DFT results

1. V_O near the a-ZrO2/a-SiO2 interface, 2.0 Å into the amorphous ZrO2 from interface 2, at a site bonded to 3 Zr: HISS (remark: one site in one model; the glass itself may hold the carrier; a lower structure may be missing; the same calculation in HSE06 missed its lab check) Fermi level above the amorphous ZrO2 VBM at which charge states +2 and 0 have equal formation energy 5.43 eV
2. an O vacancy near the interface of amorphous ZrO2 on amorphous Al2O3, 1.9 Å into the amorphous Al2O3 from interface 1: TASK (remark: one site in one model; includes a wider rearrangement of the stack; a lower structure may be missing; the same calculation in HSE06 missed its lab check) Fermi level above the amorphous ZrO2 VBM at which charge states +2 and 0 have equal formation energy 4.03 eV